Calculated properties

[r²SCAN] Zn₇S₃Te₂Se₂ (Imm2, No. 44): average volume per atom = 22.8 Å³/atom
[r²SCAN] Ti₆AlGaC (F-43m, No. 216): average volume per atom = 15.4 Å³/atom
[PET-OMAD-S (machine-learned potential)] Rb₂NaRhCl₆ (P-3m1, No. 164): average volume per atom = 28.0 Å³/atom
[MACE-MPA-0+D3(BJ) (machine-learned potential)] NbS₂Br₂ (C2/m, No. 12): average volume per atom = 23.5 Å³/atom